Simulation summary

D019 yttrium trialuminide (#194), Si replacing Al, 1 in 18 | PBEsol | density of states within about 0.4 eV of the Fermi level: 0.302 states/eV per atom
SrAuAs (#187), neutral Au-on-As antisite defect, 24-atom cell | PBEsol | density of states within about 0.4 eV of the Fermi level: 0.293 states/eV per atom
BaAu3Bi3 (P63/m) | MS1 | density of states within about 0.4 eV of the Fermi level: 0.378 states/eV per atom
rocksalt chromium(III) nitride (#225), Hf replacing Cr, 12.5% Hf | HSE06 (remark: not the ground state) | density of states within about 0.4 eV of the Fermi level: 0.092 states/eV per atom | spin polarisation near the Fermi level: -17.39 % | net spin moment of the cell: 20.3 μB | largest spin moment on one atom: 2.627 μB
CdPd3O4 (Pm-3n), neutral Pd vacancy, 32-atom cell | PBEsol | density of states within about 0.4 eV of the Fermi level: 0.280 states/eV per atom
Ta₂AlC MAX phase (#194), Mo replacing Ta, 1 in 16 | HISS | density of states within about 0.4 eV of the Fermi level: 0.259 states/eV per atom
La₃Pd₄Ge₄ (#12) | r2SCAN+SOC | density of states within about 0.4 eV of the Fermi level: 0.614 states/eV per atom
Hf₂ZrSe₂Te₄ (#156), neutral Se-on-Zr antisite defect, 36-atom cell | r2SCAN+D3(BJ) | density of states within about 0.4 eV of the Fermi level: 0.168 states/eV per atom
B2 ruthenium monoaluminide, Bi replacing Al, 1 in 16 | HSEsol | density of states within about 0.4 eV of the Fermi level: 0.546 states/eV per atom
ZrIr₂In (#123), Y replacing Zr, 1 in 8 | HSEsol | density of states within about 0.4 eV of the Fermi level: 0.275 states/eV per atom
Pd₅CuSn₂ (#55) | HSE06 | density of states within about 0.4 eV of the Fermi level: 0.307 states/eV per atom
Ti₄Nb₃Pd (#47), neutral Pd vacancy, 32-atom cell | PBEsol | density of states within about 0.4 eV of the Fermi level: 1.460 states/eV per atom